Simulation summary

crystal, case, functional, closest Ge-Rh separation at the solute atom [Å], closest Ge-Al separation at the solute atom [Å], Bader charge on the Ge solute atom [e], volume of the Voronoi polyhedron around the Ge solute [Å^3]
Ge substituting for Al at the Σ3 (112)[1-10] symmetric tilt grain boundary in RhAl with the CsCl structure, "solute at its minimum-energy site, area per solute 0.87 nm²", r2SCAN meta-GGA, 2.53, 2.67, 0.19, 13.7